Simulation summary

Boltzmann equation in PET-MAD, on a structure that the potential relaxed and DFT didn't, with Mg's mass set to 50.9 run on MgCO₃ in No. 167, temperature: 300, mass of: Mg, mass: 50.9 finished: share of the lattice thermal conductivity that is tunnelling between modes at 300 K by the Boltzmann equation in a learned potential, with one element's mass changed = 3.00 %, share of the heat-carrying phonons' scattering that is by four-phonon collisions at 300 K by the Boltzmann equation in a learned potential, with one element's mass changed = 9.0 %, free path beyond which half of the heat is carried at 300 K by the Boltzmann equation in a learned potential, with one element's mass changed = 16.1 nm, lattice thermal conductivity along a at 300 K by the Boltzmann equation in a learned potential, with one element's mass changed = 10.46 W/(m K), lattice thermal conductivity along b at 300 K by the Boltzmann equation in a learned potential, with one element's mass changed = 10.46 W/(m K), lattice thermal conductivity along c at 300 K by the Boltzmann equation in a learned potential, with one element's mass changed = 10.80 W/(m K)